Computed values

[DFT (r2SCAN)] Ga3Al4P6As (space group R3m), neutral Ga vacancy (next to 3 As and 1 P), 56-atom cell: mean outward shift of the defect site's first shell of neighbours = -0.106 Å, largest shift of a host atom = 0.156 Å
[DFT (r2SCAN)] Zr7In (space group Fm-3m), neutral Zr vacancy (next to 2 In and 10 Zr), 32-atom cell: mean outward shift of the defect site's first shell of neighbours = 0.013 Å, largest shift of a host atom = 0.079 Å
[DFT (r2SCAN)] LaCa6Te8 (space group I4/mmm), neutral Va_Te (5-fold site), supercell size: 30 atoms: mean outward shift of the defect site's first shell of neighbours = 0.223 Å, largest shift of a host atom = 0.293 Å
[DFT (r2SCAN)] Zn6Au6Ca (space group P6/mmm), neutral Zn_Au (15-fold site), supercell size: 39 atoms: mean outward shift of the defect site's first shell of neighbours = -0.039 Å, largest shift of a host atom = 0.283 Å
[DFT (r2SCAN)] La2Y3LuO9 (space group P3m1), neutral Y vacancy (site 2 of 3), 45-atom cell: mean outward shift of the defect site's first shell of neighbours = 0.285 Å, largest shift of a host atom = 0.872 Å
[hybrid DFT (HSE06)] Sb3O4Cl (space group P2/c), neutral Va_Cl, supercell size: 32 atoms: mean outward shift of the defect site's first shell of neighbours = -0.045 Å, largest shift of a host atom = 0.186 Å
[DFT (r2SCAN)] HgCd2MgSe4 (space group Pmm2), neutral Va_Hg, supercell size: 32 atoms: mean outward shift of the defect site's first shell of neighbours = -0.212 Å, largest shift of a host atom = 0.241 Å
[DFT (r2SCAN)] ordered PbS0.125Se0.875 (space group Pmmm), neutral S_Se (site 3 of 4), supercell size: 32 atoms: mean outward shift of the defect site's first shell of neighbours = -0.052 Å, largest shift of a host atom = 0.071 Å